Computed values

Pd3Au4Zn2 (Immm, #71) by r²SCAN -> electric field gradient Vzz at Zn 4.51 ×10²¹ V/m², Zn-site field-gradient asymmetry parameter 0.95, modulus of the zinc nuclear quadrupole coupling e²Qq/h 13.3 MHz, frequency of the uppermost Zn NQR line 3.55 MHz
MgCr2Ir3 (P4/mmm, #123) by r²SCAN -> electric field gradient Vzz at Mg -0.54 ×10²¹ V/m², Mg-site field-gradient asymmetry parameter 0.00, modulus of the magnesium nuclear quadrupole coupling e²Qq/h 2.61 MHz, frequency of the uppermost Mg NQR line 0.784 MHz, electric field gradient Vzz at Cr -1.51 ×10²¹ V/m², Cr-site field-gradient asymmetry parameter 0.00
V5Fe4Co (P4/mmm) by r²SCAN -> electric field gradient Vzz at Co 0.13 ×10²¹ V/m², Co-site field-gradient asymmetry parameter 0.00, modulus of the cobalt nuclear quadrupole coupling e²Qq/h 1.35 MHz, frequency of the uppermost Co NQR line 0.289 MHz
Hf2Cr4Ge3C3 (C2/c, #15) by r²SCAN -> electric field gradient Vzz at Hf -11.5 ×10²¹ V/m², Hf-site field-gradient asymmetry parameter 0.23, modulus of the hafnium nuclear quadrupole coupling e²Qq/h 935 MHz, frequency of the uppermost Hf NQR line 199 MHz
Y2NbRu5B2 (P4/mbm, #127) by r²SCAN -> electric field gradient Vzz at Y 10.6 ×10²¹ V/m², Y-site field-gradient asymmetry parameter 0.32, electric field gradient Vzz at Nb -5.15 ×10²¹ V/m², Nb-site field-gradient asymmetry parameter 0.00, modulus of the niobium nuclear quadrupole coupling e²Qq/h 39.9 MHz, frequency of the uppermost Nb NQR line 6.64 MHz
Mg3ZrRh3 (Cmmm, #65) by r²SCAN -> electric field gradient Vzz at Zr 7.85 ×10²¹ V/m², Zr-site field-gradient asymmetry parameter 0.91, modulus of the zirconium nuclear quadrupole coupling e²Qq/h 33.4 MHz, frequency of the uppermost Zr NQR line 8.97 MHz
LaY2InN (P4/mmm, #123) by r²SCAN -> electric field gradient Vzz at La -20.9 ×10²¹ V/m², La-site field-gradient asymmetry parameter 0.00, modulus of the lanthanum nuclear quadrupole coupling e²Qq/h 104 MHz, frequency of the uppermost La NQR line 22.3 MHz, electric field gradient Vzz at Y -16.0 ×10²¹ V/m², Y-site field-gradient asymmetry parameter 0.07
C20H20F6PS12 (P1, #1) by r²SCAN+rVV10 -> electric field gradient Vzz at P 0.39 ×10²¹ V/m², P-site field-gradient asymmetry parameter 0.37